Compound; Space group; System; measured; Theory; Remark; Result
CaHf₂O₆Sr; P4/mmm, tetragonal; lattice fixed to that of SrCaTi₂O₆; -; PBE+U; -; effective mass of electrons 0.45 m₀
In₂O₆SnZn; P6̄m2, hexagonal; external pressure of 15 GPa; -; PET-OMAD-S (machine-learned potential); -; V/N 11.7 Å³ per atom
N₃NbTi₂; Pmmn, orthorhombic; -; -; r2SCAN; -; "electronic density of states near the Fermi level (within about 0.4 eV) 0.427 states/eV per atom; energy relative to the Pmmm ordering -5.934 meV/atom"
TiTaNb2Co8; P3m1; -; -; SevenNet-0 (machine-learned potential); without LO-TO splitting; highest phonon wavenumber at q = 0 (without LO–TO splitting) 320 cm^-1
MgO (magnesia); -; -; -; r2SCAN; -; effective mass of electrons 0.37 m₀
ZrTiPd2Sn2; P-4m2; -; -; PBEsol; -; E_f -0.73 eV/atom
CoEuTl; Pnma, orthorhombic; -; -; PBE+U; -; V/N 23.6 Å³ per atom
BaSrZr2O6; Amm2; +3% shear strain between [010] and [001]; -; PBEsol; -; "average nearest-neighbor distance ⟨d_NN⟩ 2.195 angstrom; smallest first-neighbour distance of zirconium 2.035 angstrom; maximum distance from Zr to its first-shell neighbors 2.190 angstrom"
GeIrPtSi; Pmn2₁, orthorhombic; -; -; PET-OMat-S (machine-learned potential); -; K_0 180 GPa
GeO₈SiZr₂; P4̄m2, tetragonal; -; -; MACE-MPA-0 (machine-learned potential); -; V/N 10.8 Å³ per atom
PtS₂Se₂Zr; -; atomically thin sheet; -; r2SCAN; doubtful; E_vac − E_CBM 5.02 eV
Zr (zirconium); Fm3̄m, cubic; -; -; WC; -; "electronic density of states near the Fermi level (within about 0.2 eV) 1.438 states/eV per atom; ⟨v_F⟩ 5.052 10⁵ m/s"
tetragonal dimanganese antimonide; -; +3% strain along the [001] axis, no transverse cell relaxation; unstrained Mn2Sb (P4/nmm): ordered moment = 3.9 μB (for Mn, site II, neutron diffraction); PBE; -; "electronic density of states near the Fermi level (within about 0.4 eV) 0.836 states/eV per atom; largest atomic spin magnetic moment 3.255 Bohr magnetons; σ (uniaxial, tension positive) 3.284 GPa"
CoFeNa₂O₄; P3̄m1, trigonal; -; -; SevenNet-0 (machine-learned potential); -; K_0 94 GPa
FePd; P-6m2; -; -; MACE-MPA-0 (machine-learned potential); -; V/N 14.1 Å³ per atom
Hf₃Ni₂Si₃; Cmcm, orthorhombic; +0.8% (010) biaxial strain; -; r2SCAN; -; theoretical E_gap 0.00 eV